Computed values

BaAl2Si2 (Pnma); DFT-r2SCAN (remark: metallic, and in good metals electrons carry most of the heat); B/G ratio 1.52; longitudinal wave velocity 5.77 km/s; transverse acoustic velocity 3.42 km/s; mean sound velocity vm 3.78 km/s; Debye characteristic temperature 394 K; minimum phonon thermal conductivity 0.86 W/(m·K)
Pt5AuP (P4/mmm); DFT-r2SCAN (remark: metallic, and in good metals electrons carry most of the heat); B/G ratio 4.48; longitudinal wave velocity 4.04 km/s; transverse acoustic velocity 1.68 km/s; mean sound velocity vm 1.90 km/s; Debye characteristic temperature 226 K; minimum phonon thermal conductivity 0.66 W/(m·K)
Co2PtSi4 (R-3m); DFT-r2SCAN (remark: metallic, and in good metals electrons carry most of the heat); B/G ratio 2.59; longitudinal wave velocity 6.21 km/s; transverse acoustic velocity 3.13 km/s; mean sound velocity vm 3.51 km/s; Debye characteristic temperature 441 K; minimum phonon thermal conductivity 1.2 W/(m·K)
Sc3Mg3Zn2 (R3m); DFT-r2SCAN (remark: metallic, and in good metals electrons carry most of the heat); B/G ratio 1.66; longitudinal wave velocity 5.54 km/s; transverse acoustic velocity 3.20 km/s; mean sound velocity vm 3.56 km/s; Debye characteristic temperature 389 K; minimum phonon thermal conductivity 0.90 W/(m·K)
Mg6AuIn2 (P-62m); DFT-r2SCAN (remark: metallic, and in good metals electrons carry most of the heat); B/G ratio 2.08; longitudinal wave velocity 4.11 km/s; transverse acoustic velocity 2.22 km/s; mean sound velocity vm 2.48 km/s; Debye characteristic temperature 266 K; minimum phonon thermal conductivity 0.62 W/(m·K)
C22H24N4NiO8 (P-1); r2SCAN+rVV10; B/G ratio 2.58; longitudinal wave velocity 4.53 km/s; transverse acoustic velocity 2.29 km/s; mean sound velocity vm 2.57 km/s; Debye characteristic temperature 365 K; minimum phonon thermal conductivity 1.2 W/(m·K)
K3HSe2O8 (C2/c); DFT-r2SCAN; B/G ratio 1.92; longitudinal wave velocity 3.78 km/s; transverse acoustic velocity 2.09 km/s; mean sound velocity vm 2.33 km/s; Debye characteristic temperature 279 K; minimum phonon thermal conductivity 0.72 W/(m·K)
KSc(C2O4)2·2H2O (P6_222); r2SCAN+rVV10; B/G ratio 3.80; longitudinal wave velocity 5.72 km/s; transverse acoustic velocity 2.53 km/s; mean sound velocity vm 2.85 km/s; Debye characteristic temperature 363 K; minimum phonon thermal conductivity 1.1 W/(m·K)
BaSrGe (P4/nmm); DFT-r2SCAN; B/G ratio 2.06; longitudinal wave velocity 3.13 km/s; transverse acoustic velocity 1.70 km/s; mean sound velocity vm 1.89 km/s; Debye characteristic temperature 168 K; minimum phonon thermal conductivity 0.32 W/(m·K)
Pd4Ag2Au5 (P-1); DFT-r2SCAN (remark: metallic, and in good metals electrons carry most of the heat); B/G ratio 3.79; longitudinal wave velocity 3.74 km/s; transverse acoustic velocity 1.65 km/s; mean sound velocity vm 1.87 km/s; Debye characteristic temperature 219 K; minimum phonon thermal conductivity 0.61 W/(m·K)
MnTeSe4 (C2/m); r2SCAN+rVV10 (remark: metallic, and in good metals electrons carry most of the heat); B/G ratio 1.82; longitudinal wave velocity 3.18 km/s; transverse acoustic velocity 1.79 km/s; mean sound velocity vm 2.00 km/s; Debye characteristic temperature 205 K; minimum phonon thermal conductivity 0.45 W/(m·K)
C9H11AlO2S (P-1); r2SCAN+rVV10; B/G ratio 2.20; longitudinal wave velocity 3.31 km/s; transverse acoustic velocity 1.76 km/s; mean sound velocity vm 1.97 km/s; Debye characteristic temperature 269 K; minimum phonon thermal conductivity 0.80 W/(m·K)